First-principles data

crystal & symmetry & case & functional & remark & result \\
\hline
tetragonal MnFePd3Ni3 & P-4m2, no. 115 & -1% isotropic strain within the (001) plane & PBEsol & - & density of states within about 0.2 eV of the Fermi level 0.684 states/eV per atom; spin polarisation near the Fermi level -39.09 %; largest spin moment on one atom 3.647 μB; energy relative to the unstrained cell 2.096 meV/atom; mean in-plane stress, positive in tension -2.599 GPa \\
orthorhombic MgZn2S3 & Pmn2_1, no. 31 & using the MgCd2S3 cell parameters & LAK & - & mean electron effective mass 0.22 m_e \\
GaAlAsSb & R3m & - & r2SCAN & - & calculated band gap 0.86 eV \\
hexagonal zirconium nitride & P6_3/mmc, no. 194 & +1.5% isotropic strain within the (0001) plane & PBEsol & without LO-TO splitting & highest zone-center phonon frequency 636 cm-1 \\
InGaBAs3 & P3m1 & - & PBEsol & - & density of states within about 0.2 eV of the Fermi level 0.050 states/eV per atom \\
tetragonal Pb2MgMoO6 & I4/m, no. 87 & - & PBE & - & lattice constant a 5.641 Å; lattice constant c 8.113 Å; density 8.112 g/cm³; mean distance to the nearest neighbour 2.091 Å; shortest distance from Pb to another atom 2.623 Å \\
monoclinic ordered Ge0.25Si0.75O2 & C2, no. 5 & - & PBEsol & - & hole mass (harmonic mean over directions) 2.407 m_e \\
HfZrTi2O8 & C2/m & +1% biaxial strain in the (100) plane, other dimensions held & PBEsol & doubtful & mean electron effective mass 0.98 m_e \\
rhombohedral cadmium metastannate & R3c, no. 161 & - & PBE & - & hole mass (harmonic mean over directions) 2.231 m_e \\
cubic ordered Sn0.5Si0.5O2 & F-43m, no. 216 & - & PBE+D3 & - & volume 22.7 Å³/atom \\
SiGe & P-3m1 & - & GFN1-xTB (tight binding) & - & volume 23.1 Å³/atom \\
orthorhombic rubidium trisulfide & Cmc2_1, no. 36 & +0.5% isotropic strain within the (100) plane & HSE06@PBE & - & calculated smallest direct gap 2.390 eV \\
hexagonal CuIn2SnO6 & P-6m2, no. 187 & - & LDA & - & density of states within about 0.2 eV of the Fermi level 0.249 states/eV per atom; spin polarisation near the Fermi level 56.27 %; largest spin moment on one atom 0.560 μB \\
monoclinic ordered Sc0.75In0.25N & P2_1/m, no. 11 & uniaxially strained by -0.75% along [100] & r2SCAN & - & longest distance from In to its first shell of neighbours 2.323 Å; mean transverse strain 0.161 % \\
rhombohedral Ta3V8W & R3m, no. 160 & -1.2% isotropic strain within the (0001) plane & PBE & - & volume 14.7 Å³/atom \\
orthorhombic InAl2N3 & Cmc2_1, no. 36 & - & PET-OMat-S (machine-learned potential) & - & volume 12.1 Å³/atom \\